1. monoclinic Ga4La5 (C2/m, No. 12): HISS density of states within about 0.2 eV of the Fermi level 0.557 states/eV per atom